PBEsol on HSE06 geometries run on wurtzite AlN (P63mc), Ru on Al's site, charge +2, spin 1/2, about Cs symmetry, nucleus: N with 1 Ru at 1.89 Å and 3 Al at 1.95 to 1.97 Å, 1.89 Å from the atom with the most spin, mean of 2 alike finished: isotropic ¹⁴N hyperfine coupling a = -0.28 MHz, axial ¹⁴N hyperfine coupling b (A∥ = a + 2b) = 3.13 MHz, quadrupole coupling eQVzz/h of ¹⁴N = 2.05 MHz, net spin on the atom (in its Voronoi cell) = 0.050 electrons
r2SCAN on HSE06 geometries run on wurtzite GaN (P63mc), F on N's site next to In on Ga's site, charge +1, spin 1/2, about Cs symmetry, nucleus: N with 3 Ga at 1.92 to 1.93 Å and 1 In at 2.12 Å, 2.12 Å from the atom with the most spin, mean of 2 alike (remark: this charge is never the stable one; in a test radical the isotropic part was over 25% off the all-electron value) finished: isotropic ¹⁴N hyperfine coupling a = 19.4 MHz, axial ¹⁴N hyperfine coupling b (A∥ = a + 2b) = 3.03 MHz
r2SCAN on HSE06 geometries run on BN (F-43m), C on N's site next to Mg on B's site, charge -1, spin 1/2, about C3v symmetry, nucleus: N with 4 B at 1.54 to 1.58 Å, 2.33 Å from the atom with the most spin, mean of 3 alike (remark: in a test radical the isotropic part was over 25% off the all-electron value) finished: isotropic ¹⁴N hyperfine coupling a = 17.4 MHz, axial ¹⁴N hyperfine coupling b (A∥ = a + 2b) = 3.25 MHz
PBEsol on HSE06 geometries run on beta-Si3N4 (P63/m), Hg on Si's site, charge 0, spin 1, about Cs symmetry, nucleus: N with 3 Si at 1.72 to 1.73 Å, 4.79 Å from the atom with the most spin, mean of 2 alike finished: isotropic ¹⁴N hyperfine coupling a = 1.34 MHz, axial ¹⁴N hyperfine coupling b (A∥ = a + 2b) = 1.57 MHz, quadrupole coupling eQVzz/h of ¹⁴N = -1.83 MHz, net spin on the atom (in its Voronoi cell) = 0.060 electrons
PBEsol on HSE06 geometries run on sinoite (Si2N2O), N_{O}–O_{N} pair, charge +1, spin 1/2, about C1 symmetry, nucleus: N with 3 Si at 1.71 to 1.73 Å, 2.76 Å from the atom with the most spin finished: isotropic ¹⁴N hyperfine coupling a = 0.90 MHz, axial ¹⁴N hyperfine coupling b (A∥ = a + 2b) = 3.22 MHz, quadrupole coupling eQVzz/h of ¹⁴N = -1.62 MHz, net spin on the atom (in its Voronoi cell) = 0.060 electrons
r2SCAN on HSE06 geometries run on zinc-blende GaAs, N_{As}–Si_{Ga} pair, charge 0, spin 1/2, about Cs symmetry, nucleus: N with 1 Si at 1.83 Å and 3 Ga at 2.14 to 2.16 Å, part of the defect, 1.83 Å from the atom with the most spin (remark: this charge is never the stable one; probably depends on the cell's size; in a test radical the isotropic part was over 25% off the all-electron value) finished: isotropic ¹⁴N hyperfine coupling a = 157 MHz, axial ¹⁴N hyperfine coupling b (A∥ = a + 2b) = 0.40 MHz
r2SCAN on HSE06 geometries run on α-Al2O3 (R-3c), N on O's site next to interstitial Cu, charge -1, spin 1/2, about C1 symmetry, nucleus: N with 4 Al at 1.86 to 2.01 Å and 1 Cu at 1.93 Å, part of the defect, 3.79 Å from the atom with the most spin (remark: this charge is never the stable one; in a test radical the isotropic part was over 25% off the all-electron value) finished: isotropic ¹⁴N hyperfine coupling a = 5.63 MHz, axial ¹⁴N hyperfine coupling b (A∥ = a + 2b) = 0.71 MHz